## silicon (100)-(2×1) with a single hydrogen on each dimer atom, etch step (*Si)SiH3 + *Si-H → *Si-*Si + SiH4(g), where the two that stay were already bonded before the step (SiH4 leaving, with a neighbour's H; once the site has reacted with 2 H2), 1.18 nm² supercell
r2SCAN+rVV10 results
remark: this method missed its lab check on barriers; a lower path may exist
energy barrier: 2.00 eV
reverse activation energy from the adsorbed products: 0.27 eV

## clean Ge(001)-(2×1) apart from the reaction site, reaction H* + H* → H2(g) (recombinative desorption) at the two atoms of one dimer (Ge-H and Si-H), 2.56 nm² supercell
RPBE//r2SCAN+rVV10 results
remark: r2SCAN+rVV10 missed its lab check on barriers; a higher saddle may lie on the way; other bonds change too; the surface rearranged as it relaxed
activation energy E_a: 1.78 eV
reverse activation energy from the adsorbed products: 0.70 eV

## amorphous SiO2 with 4.1 OH per nm², carrying the product of O-H* + WF6 → O-WF5* + HF, reaction WF5* + H2 → WHF4* + HF, 1.45 nm² cell
rev-vdW-DF2//r2SCAN+rVV10 results
remark: not checked against measurements; one patch of a glass that a learned potential made; the reference surface relaxed to a lower form; the slab has a lower form
activation barrier relative to the adsorbed state: 1.67 eV
transition-state energy referenced to the reactants at infinite separation: 1.62 eV
reaction energy to the adsorbed products, relative to the separated reactants: 1.28 eV
reaction energy including product desorption, relative to the separated reactants: 1.49 eV
reaction energy including product desorption, relative to the separated reactants, with the surface annealed: 1.41 eV
by-product desorption energy: 0.21 eV

## NH2/NH-terminated β-Si3N4(0001) (6.0 NH2/nm², 6.0 NH/nm²), etch step (*N)SnF3 + H2O(g) → *NH + SnF3(OH)(g) (H2O breaking the last Sn-N back bond; once the site has reacted with 2 HF; Sn in place of the reacting Si atom; the site also has a dative bond to *NH; the site also has a dative bond to *NH2), cell area 1.50 nm²
r2SCAN+rVV10 results
remark: this method missed its lab check on barriers
E_a (from the adsorbed state): 1.35 eV
ΔE‡ measured from the separated reactants: 0.79 eV
reverse activation energy relative to the adsorbed products: 1.76 eV
overall energy barrier (largest increase from any state to a subsequent one, including desorption): 2.61 eV